Computed values

Task: estimate the DD-r2SCAN result for the Ti-Lu pair (Ti_Hf–Lu_Hf) in monoclinic HfO2 (lowest formation energy configuration for each q) (remark: the supercell may bias an open shell's anisotropy; not checked against measurements).
Answer: minimum principal component of the elastic dipole tensor for q = 0 (positive = expansive) -4.7 eV, intermediate eigenvalue of the elastic dipole tensor in charge state 0 (positive for lattice expansion) -1.0 eV and largest principal value of the elastic dipole tensor in charge state 0 (positive for lattice expansion) 5.3 eV